Simulation summary

formula & symmetry & method & mean atomic volume [A^3/atom] \\
\hline
GeRhF6 & R-3 & r²SCAN & 12 \\
ordered Mg0.25Cd0.25Zn0.5O & Cmmm & GGA-PBEsol & 10 \\